Q: What does r²SCAN molecular dynamics give for one impact of a neutral 25 eV Ar atom on initially bare Si(100), with buckled dimers (p(2×2)), after adding 8.5 F per nm² (incident along the normal, aimed at a point 0.1 Å from the highest Si atom, on a line that passes 0.78 Å from F 1.4 Å above the top and 0.10 Å from Si at the top, slab at 0 K) (remark: not checked against measurements; one trajectory, not a mean)?
A: The number of the slab's bonds left broken (between the atoms that remain, after relaxing) is 2 and the number of new bonds in the slab (between the atoms that remain, after relaxing) is 2.